Computed values

Task: estimate the r2SCAN+rVV10 result for a tetragonal YSi$_{2}$(001)/cubic BaO(100) stack (remark: this method failed a lab check: work of separation).
Answer: interfacial work of separation 1.19 J/m²

Q: What does r2SCAN+rVV10 give for Ag(001) on La-ended La2SiO5(010) (X1 oxyorthosilicate structure)?
A: The interface spacing is 2.43 Å.

Task: estimate the r2SCAN+rVV10 result for a cubic MgO(100)/rhombohedral LaCuO$_{2}$(01-12) stack.
Answer: interfacial work of separation 0.848 J/m², shortest interatomic distance across the interface 2.07 Å and interfacial dipole 0.0897 eV

Task: estimate the rev-vdW-DF2 result for Mo3N2 (space group R-3m).
Answer: formation energy per atom -0.49 eV atom⁻¹

Q: What does r2SCAN+rVV10 give for a hexagonal TaS$_{2}$(0001)/cubic Nb$_{3}$Au(100) stack?
A: The interfacial work of separation is 2.38 J/m², the shortest interatomic distance across the interface is 2.40 Å and the contact potential is 1.51 eV.

Q: What does r2SCAN meta-GGA give for NaMgZnAlS$_{4}$ (space group I-4)?
A: The mass density is 2.54 g/cm3, the formation energy with respect to competing phases is 41 meV/atom and the atomization energy per atom is 3.79 eV atom⁻¹.

Q: What does HSE06 + SOC give for the interface of In$_{0.75}$Ga$_{0.25}$As with In$_{0.75}$Al$_{0.25}$As grown on In$_{0.625}$Al$_{0.375}$As(001)?
A: The electron barrier from In$_{0.75}$Ga$_{0.25}$As into In$_{0.75}$Al$_{0.25}$As is 0.311 eV, the hole barrier from In$_{0.75}$Ga$_{0.25}$As into In$_{0.75}$Al$_{0.25}$As is 0.121 eV, the theoretical E$_{g}$(In$_{0.75}$Ga$_{0.25}$As) is 0.435 eV and the theoretical E$_{g}$(In$_{0.75}$Al$_{0.25}$As) is 0.866 eV.

Task: estimate the r2SCAN meta-GGA result for η-Ti$_{4}$Ni$_{2}$O.
Answer: −ΔE for reaction with Mg(s) 0.00 eV per Mg atom and mass of Mg taken up in step 1 relative to initial sample mass 0.0 %

Q: What does r2SCAN+rVV10 with HSE06 band edges give for the tetragonal MoSi$_{2}$(110)/cubic ScF$_{3}$(110) contact, lattice match 2 (remark: this method failed a lab check: a barrier's change between two metals on one substrate)?
A: The barrier height Φ$_{Bn}$ is 2.03 eV and the barrier height Φ$_{Bp}$ is 6.76 eV.

Q: What does r2SCAN+rVV10 give for a cubic Al(111)/cubic K$_{2}$SnCl$_{6}$(110) stack, lattice match 3 (remark: this method failed a lab check: work of separation)?
A: The interfacial work of separation is 0.670 J/m².

Q: What does r2SCAN+rVV10 give for a cubic Mo(100)/monoclinic B$_{4}$C(010) stack (remark: this method failed a lab check: work of separation)?
A: The interfacial work of separation is 5.23 J/m².

Task: estimate the r2SCAN+rVV10 result for F-43m CuCl(110) on R-3c LaAlO3(11-20).
Answer: interfacial work of separation 1.07 J/m², shortest interatomic distance across the interface 1.85 Å and interfacial dipole 0.512 eV

Q: What does r2SCAN meta-GGA give for HfNF (space group P2$_{1}$/m)?
A: The energy released on reaction with solid Cu is 0.00 eV per Cu atom and the mass of Cu taken up in step 1 relative to initial sample mass is 0.0 %.

Q: What does r2SCAN+rVV10 give for a cubic HoTl(100)/rhombohedral KPrO$_{2}$(10-14) stack?
A: The shortest interatomic distance across the interface is 2.12 Å and the interfacial dipole is 3.20 eV.

Task: estimate the r2SCAN+rVV10 result for Pb(001) deposited on anti-anatase-structured Mo$_{2}$N(001).
Answer: interfacial work of separation 1.77 J/m², work of adhesion (capped at twice the metal surface energy) 0.933 J/m², contact angle 0 ° and interface spacing 2.37 Å

Task: estimate the r2SCAN meta-GGA result for titanium rhenium boride (Ti$_{5}$Re$_{2}$B$_{6}$) (space group Cmmm).
Answer: bulk modulus B 260 GPa

Q: What does r2SCAN meta-GGA give for LiZr3O (space group Pm-3m)?
A: The theoretical VBM–CBM gap is 0.00 eV.

Task: estimate the r2SCAN+rVV10 with HSE06 band edges result for Fm-3m CaS(100) on P21/m Bi2In4S9(100).
Answer: hole barrier from CaS into Bi$_{2}$In$_{4}$S$_{9}$ 0.801 eV and electron barrier from Bi$_{2}$In$_{4}$S$_{9}$ into CaS 1.89 eV

Q: What does r2SCAN+rVV10 with HSE06 band edges give for Fm-3m KH(100) on I4/mmm BaO2(001), fit 2?
A: The hole barrier from KH into BaO$_{2}$ is 0.766 eV and the electron barrier from BaO$_{2}$ into KH is 1.42 eV.

Q: What does r2SCAN+rVV10 with HSE06 band edges give for P4/nmm NdOBr(001) on Imma Zn2SnO4(010) [spinel (110)] (remark: 4f levels left out)?
A: The hole barrier from NdOBr into Zn$_{2}$SnO$_{4}$ is -1.56 eV and the electron barrier from Zn$_{2}$SnO$_{4}$ into NdOBr is 1.12 eV.

Q: What does r2SCAN+rVV10 with HSE06 band edges give for F-43m ZnS(110) on P21/m ZrSe3(001)?
A: The hole barrier from ZnS into ZrSe$_{3}$ is -0.324 eV and the electron barrier from ZrSe$_{3}$ into ZnS is 2.13 eV.

Q: What does r2SCAN+rVV10 with HSE06 band edges give for a hexagonal MoTe$_{2}$(0001)/cubic BeS(110) stack, lattice match 3?
A: The hole barrier from MoTe$_{2}$ into BeS is 2.20 eV and the electron barrier from BeS into MoTe$_{2}$ is -0.674 eV.

Task: estimate the r2SCAN meta-GGA result for La in Cu.
Answer: stacking fault energy of the pure metal 51.1 mJ/m² and change in crystal volume due to one solute atom 22.4 Å^3

Q: What does r2SCAN+rVV10 with HSE06 band edges give for a trigonal CaMg$_{2}$Bi$_{2}$(10-11)/trigonal SrMg$_{2}$Bi$_{2}$(10-11) stack?
A: The hole barrier from CaMg$_{2}$Bi$_{2}$ into SrMg$_{2}$Bi$_{2}$ is 0.165 eV and the electron barrier from SrMg$_{2}$Bi$_{2}$ into CaMg$_{2}$Bi$_{2}$ is 0.170 eV.